r²SCAN run on triclinic Zn4MgS4Te (P1) finished: ΔH_f = -1.0 eV atom⁻¹